Computed values

CsMn$_{2}$P$_{2}$ (I4/mmm), neutral manganese vacancy (VMn), 25-atom supercell by LDA -> density of states within about 0.4 eV of the Fermi level 0.776 states/eV per atom, spin polarisation near the Fermi level -38.84 %, net spin moment of the cell 13.73 μB, largest spin moment on one atom 1.566 μB
(10-10) PdCo$_{2}$ surface (P6$_{3}$/mmc), slab thickness = 7.2 Å by PBE -> density of states within about 0.2 eV of the Fermi level 1.424 states/eV per atom, spin polarisation near the Fermi level -80.27 %, largest spin moment on one atom 2.041 μB
(100) WCrSi$_{4}$ surface (Cmmm), slab thickness = 6.7 Å by PBE (remark: doubtful) -> density of states within about 0.2 eV of the Fermi level 0.783 states/eV per atom
Li$_{8}$Se$_{3}$S (Pm-3m) by PBE -> static dielectric constant 8.2
V$_{2}$SeTe$_{3}$ (P3m1), neutral tellurium vacancy (Vac$_\text{Te}$) (site 3 of 3), 24-atom supercell by LDA -> density of states within about 0.4 eV of the Fermi level 0.681 states/eV per atom, spin polarisation near the Fermi level -7.67 %, net spin moment of the cell 3.312 μB, largest spin moment on one atom 1.032 μB
(110) zinc-blende scandium nitride surface (F-43m), slab thickness = 6.8 Å by PBEsol -> ionization energy 3.66 eV
C14 Laves phase HfCr$_{2}$ by r2SCAN -> lattice constant a 5.019 Å, lattice constant c 8.057 Å, density 10.68 g/cm³, mean distance to the nearest neighbour 2.618 Å, shortest distance between two atoms 2.484 Å; vs lab value: a = 5.067, c = 8.237 Å (C14), density = 10.2 g/cm³ (C14)
marcasite-type copper diselenide, sulfur-for-selenium substitution (SSe), 25% S-doped by PBEsol -> density of states within about 0.4 eV of the Fermi level 0.457 states/eV per atom
HfZrO$_{4}$ (HZO) (P2$_{1}$/m), (010) surface, slab thickness = 3.6 Å by HSE06@PBE -> calculated band gap 5.44 eV
WGe$_{2}$ (tungsten digermanide) (I4/mmm) by r2SCAN -> density of states within about 0.2 eV of the Fermi level 0.215 states/eV per atom, mean Fermi velocity 4.738 10⁵ m/s
cubic STO, neutral antisite strontium on the titanium sublattice (SrTi), 40-atom supercell by WC (remark: doubtful: the moment doesn't fit the electron count, so bands are partly filled on this k-mesh) -> net spin moment of the cell 0.667 μB, largest spin moment on one atom 0.088 μB
(100) TaNbP$_{2}$ surface (Imm2), slab thickness = 10.0 Å by rSCAN -> calculated band gap 0.00 eV